Computed values

According to DFT-r2SCAN, WAl2 (P6422) has a 5d-projected local density of states at the Fermi level per eV per tungsten atom of 1.38 and a 3p-projected local density of states at the Fermi level per eV per aluminum atom of 0.31. At the DFT-r2SCAN level, SrRhAl₉ (P6₃/mmc) shows a 4d-projected local density of states at the Fermi level per eV per strontium atom of 0.28, a 4d-projected local density of states at the Fermi level per eV per rhodium atom of 0.23 and a 3p-projected local density of states at the Fermi level per eV per aluminum atom of 0.27. According to DFT-r2SCAN, La₂AuZn₂ (C2/m) has a 5d-projected local density of states at the Fermi level per eV per lanthanum atom of 1.03, a 4f-projected local density of states at the Fermi level per eV per lanthanum atom of 0.13, a 5d-projected local density of states at the Fermi level per eV per gold atom of 0.063 and a 3d-projected local density of states at the Fermi level per eV per zinc atom of 0.009. According to DFT-r2SCAN, ScPt₂Si₂ (C2/m) has a 3d-projected local density of states at the Fermi level per eV per scandium atom of 0.55, a 5d-projected local density of states at the Fermi level per eV per platinum atom of 0.17 and a 3p-projected local density of states at the Fermi level per eV per silicon atom of 0.19. At the DFT-r2SCAN level, Sr₃Rh₄Al₁₂ (P6₃/mmc) shows a 4d-projected local density of states at the Fermi level per eV per strontium atom of 0.35, a 4d-projected local density of states at the Fermi level per eV per rhodium atom of 0.21 and a 3p-projected local density of states at the Fermi level per eV per aluminum atom of 0.22. According to DFT-r2SCAN, La3Ni2Ag2Si4 (Immm) has a 5d-projected local density of states at the Fermi level per eV per lanthanum atom of 1.05, a 4f-projected local density of states at the Fermi level per eV per lanthanum atom of 0.079, a 3d-projected local density of states at the Fermi level per eV per nickel atom of 0.72, a 4d-projected local density of states at the Fermi level per eV per silver atom of 0.075 and a 3p-projected local density of states at the Fermi level per eV per silicon atom of 0.41. According to DFT-r2SCAN, Nb₂W₃Mo₂ (C2/m) has a 4d-projected local density of states at the Fermi level per eV per niobium atom of 0.38, a 5d-projected local density of states at the Fermi level per eV per tungsten atom of 0.34 and a 4d-projected local density of states at the Fermi level per eV per molybdenum atom of 0.36. At the DFT-r2SCAN level, Li₃Mg₂PdO₆ (C2/m) shows a 4d-projected local density of states at the Fermi level per eV per palladium atom of 0.99 and a 2p-projected local density of states at the Fermi level per eV per oxygen atom of 0.48.